{"compound": "calcium zinc nitride (Ca6Zn2N)", "space_group": "Fm-3m", "method": "r2SCAN meta-GGA", "absorptive part of the interband relative permittivity at 0.5 eV": 36, "absorptive part of the interband relative permittivity at 0.75 eV": 12, "absorptive part of the interband relative permittivity at 1 eV": 7.5, "absorptive part of the interband relative permittivity at 1.25 eV": 6.6, "absorptive part of the interband relative permittivity at 1.5 eV": 15, "absorptive part of the interband relative permittivity at 2 eV": 8.8}
{"compound": "zirconium telluride (Zr3Te4)", "space_group": "P63/m", "method": "r²SCAN+rVV10", "absorptive part of the interband relative permittivity at 0.5 eV": 39, "absorptive part of the interband relative permittivity at 0.75 eV": 31, "absorptive part of the interband relative permittivity at 1 eV": 32, "absorptive part of the interband relative permittivity at 1.25 eV": 11, "absorptive part of the interband relative permittivity at 1.5 eV": 8.5, "absorptive part of the interband relative permittivity at 2 eV": 9.9}
{"compound": "Ti3Mn2Ga3 intermetallic", "space_group": "P-62m", "method": "r2SCAN meta-GGA", "absorptive part of the interband relative permittivity at 3 eV": 16, "absorptive part of the interband relative permittivity at 5 eV": 9.7}
{"compound": "calcium palladium phosphide (CaPd4P3)", "space_group": "P4/mmm", "method": "r2SCAN meta-GGA", "absorptive part of the interband relative permittivity at 3 eV": 10, "absorptive part of the interband relative permittivity at 5 eV": 6.2}